DFT results

When the junction between In<sub>0.5625</sub>Ga<sub>0.4375</sub>P<sub>0.25</sub>Sb<sub>0.75</sub> and GaSb, pseudomorphic on GaSb(001) is calculated with HSE06 with spin–orbit coupling, the ΔE<sub>c</sub> (GaSb relative to In<sub>0.5625</sub>Ga<sub>0.4375</sub>P<sub>0.25</sub>Sb<sub>0.75</sub>) is 0.290 eV, the ΔE<sub>v</sub> (In<sub>0.5625</sub>Ga<sub>0.4375</sub>P<sub>0.25</sub>Sb<sub>0.75</sub> relative to GaSb) is -0.065 eV, the calculated band gap of In<sub>0.5625</sub>Ga<sub>0.4375</sub>P<sub>0.25</sub>Sb<sub>0.75</sub> is 0.365 eV and the calculated band gap of GaSb is 0.589 eV.
When the junction between AlAs<sub>1−x</sub>Sb<sub>x</sub> (x = 0.5625) and Al<sub>0.0625</sub>Ga<sub>0.9375</sub>As<sub>0.4375</sub>Sb<sub>0.5625</sub>, pseudomorphic on AlAs<sub>0.4375</sub>Sb<sub>0.5625</sub>(001) is calculated with HSE06 with spin–orbit coupling, the ΔE<sub>c</sub> (Al<sub>0.0625</sub>Ga<sub>0.9375</sub>As<sub>0.4375</sub>Sb<sub>0.5625</sub> relative to AlAs<sub>0.4375</sub>Sb<sub>0.5625</sub>) is -0.373 eV, the ΔE<sub>v</sub> (AlAs<sub>0.4375</sub>Sb<sub>0.5625</sub> relative to Al<sub>0.0625</sub>Ga<sub>0.9375</sub>As<sub>0.4375</sub>Sb<sub>0.5625</sub>) is -0.452 eV, the calculated band gap of AlAs<sub>0.4375</sub>Sb<sub>0.5625</sub> is 1.515 eV and the calculated band gap of Al<sub>0.0625</sub>Ga<sub>0.9375</sub>As<sub>0.4375</sub>Sb<sub>0.5625</sub> is 0.690 eV.
We ran HSE06 with spin–orbit coupling on the junction between ZnS<sub>1−x</sub>Te<sub>x</sub> (x = 0.9375) and Zn<sub>x</sub>Mg<sub>1−x</sub>Te (x = 0.75), pseudomorphic on GaSb(001) and found that its ΔE<sub>c</sub> (Zn<sub>0.75</sub>Mg<sub>0.25</sub>Te relative to ZnS<sub>0.0625</sub>Te<sub>0.9375</sub>) is 0.110 eV, its ΔE<sub>v</sub> (ZnS<sub>0.0625</sub>Te<sub>0.9375</sub> relative to Zn<sub>0.75</sub>Mg<sub>0.25</sub>Te) is 0.167 eV, its calculated band gap of ZnS<sub>0.0625</sub>Te<sub>0.9375</sub> is 1.864 eV and its calculated band gap of Zn<sub>0.75</sub>Mg<sub>0.25</sub>Te is 2.140 eV.
We ran HSE06 with spin–orbit coupling on the junction between Si<sub>1−x</sub>Ge<sub>x</sub> (x = 0.4375) and Si<sub>1−x</sub>Sn<sub>x</sub> (x = 0.125), pseudomorphic on Si<sub>0.5</sub>Ge<sub>0.5</sub>(001) and found that its ΔE<sub>c</sub> (Si<sub>0.875</sub>Sn<sub>0.125</sub> relative to Si<sub>0.5625</sub>Ge<sub>0.4375</sub>) is -0.107 eV, its ΔE<sub>v</sub> (Si<sub>0.5625</sub>Ge<sub>0.4375</sub> relative to Si<sub>0.875</sub>Sn<sub>0.125</sub>) is -0.005 eV, its calculated band gap of Si<sub>0.5625</sub>Ge<sub>0.4375</sub> is 0.955 eV and its calculated band gap of Si<sub>0.875</sub>Sn<sub>0.125</sub> is 0.844 eV.
When Al0.9375Ga0.0625Sb/In0.9375Al0.0625As on Al0.375Ga0.625Sb(001) is calculated with HSE06 with spin–orbit coupling, the ΔE<sub>c</sub> (In<sub>0.9375</sub>Al<sub>0.0625</sub>As relative to Al<sub>0.9375</sub>Ga<sub>0.0625</sub>Sb) is -1.344 eV, the ΔE<sub>v</sub> (Al<sub>0.9375</sub>Ga<sub>0.0625</sub>Sb relative to In<sub>0.9375</sub>Al<sub>0.0625</sub>As) is 0.213 eV, the calculated band gap of Al<sub>0.9375</sub>Ga<sub>0.0625</sub>Sb is 1.456 eV and the calculated band gap of In<sub>0.9375</sub>Al<sub>0.0625</sub>As is 0.325 eV.
We ran HSE06 with spin–orbit coupling on the junction between In<sub>x</sub>Al<sub>1−x</sub>As (x = 0.25) and In<sub>x</sub>Al<sub>1−x</sub>As (x = 0.8125), pseudomorphic on InP(001) and found that its ΔE<sub>c</sub> (In<sub>0.8125</sub>Al<sub>0.1875</sub>As relative to In<sub>0.25</sub>Al<sub>0.75</sub>As) is -0.709 eV, its ΔE<sub>v</sub> (In<sub>0.25</sub>Al<sub>0.75</sub>As relative to In<sub>0.8125</sub>Al<sub>0.1875</sub>As) is -0.293 eV, its calculated band gap of In<sub>0.25</sub>Al<sub>0.75</sub>As is 1.753 eV and its calculated band gap of In<sub>0.8125</sub>Al<sub>0.1875</sub>As is 0.751 eV.
We ran HSE06 with spin–orbit coupling on the junction between Hg<sub>x</sub>Mg<sub>1−x</sub>Te (x = 0.1875) and Cd<sub>x</sub>Mg<sub>1−x</sub>Te (x = 0.875), pseudomorphic on Cd<sub>0.8125</sub>Mg<sub>0.1875</sub>Te(001) and found that its ΔE<sub>c</sub> (Cd<sub>0.875</sub>Mg<sub>0.125</sub>Te relative to Hg<sub>0.1875</sub>Mg<sub>0.8125</sub>Te) is -0.235 eV, its ΔE<sub>v</sub> (Hg<sub>0.1875</sub>Mg<sub>0.8125</sub>Te relative to Cd<sub>0.875</sub>Mg<sub>0.125</sub>Te) is -0.329 eV, its calculated band gap of Hg<sub>0.1875</sub>Mg<sub>0.8125</sub>Te is 2.021 eV and its calculated band gap of Cd<sub>0.875</sub>Mg<sub>0.125</sub>Te is 1.457 eV.
When the junction between Al<sub>x</sub>Ga<sub>1−x</sub>N (x = 0.625) and Al<sub>x</sub>Ga<sub>1−x</sub>N (x = 0.9375), pseudomorphic on AlN(0001) is calculated with HSE06 with spin–orbit coupling, the ΔE<sub>c</sub> (Al<sub>0.9375</sub>Ga<sub>0.0625</sub>N relative to Al<sub>0.625</sub>Ga<sub>0.375</sub>N) is 0.507 eV, the calculated band gap of Al<sub>0.625</sub>Ga<sub>0.375</sub>N is 4.692 eV and the calculated band gap of Al<sub>0.9375</sub>Ga<sub>0.0625</sub>N is 5.474 eV.